Formula & System & Theory & Remark & Result \\
\hline
amorphous SiO2 with 4.1 OH per nm² & reaction PhPO3H2 → C6H6O3P* + H* (by O-H scission, opening one of the surface's Si-O bonds; PhPO3H2 = phenylphosphonic acid), 1.45 nm² cell, gas at 10 Pa & transition-state theory on optB88-vdW//r2SCAN+rVV10 & r2SCAN+rVV10 missed its lab check on sticking probabilities; one patch of a glass that a learned potential made; the product can fall back, so it assumes a further step that takes 1 s; the slab has a lower form; with estimated vibrations & log10 of the net turnover frequency in s⁻¹ at 150 °C, neglecting competing reactions -6.2; log10 of the net turnover frequency in s⁻¹ at 250 °C, neglecting competing reactions -5.2; log10 of the net turnover frequency in s⁻¹ at 350 °C, neglecting competing reactions -5.5; log10 of the net turnover frequency in s⁻¹ at 450 °C, neglecting competing reactions -7.0 \\
Cu$_{2}$O(100) with 5.6×10¹⁴ cm⁻² bridging OH (copper native oxide model) & reaction [C6H6N]* + HfCl4 → Cl* + [C6H6N]HfCl3 at a full inhibitor layer of aniline (bound by aniline + OH* → C6H6N* + H2O; 4.2 per nm²), at a gas pressure of 10 Pa, in a 1.43 nm² simulation cell & transition-state theory on optB88-vdW//r2SCAN+rVV10 & not checked against measurements; from a constrained structure, not a true saddle; in the adsorbed product the ligand only bridges to the surface; with estimated vibrations & log10 of the net turnover frequency in s⁻¹ at 150 °C, neglecting competing reactions -13.7; log10 of the net turnover frequency in s⁻¹ at 250 °C, neglecting competing reactions -11.1; log10 of the net turnover frequency in s⁻¹ at 350 °C, neglecting competing reactions -9.3 \\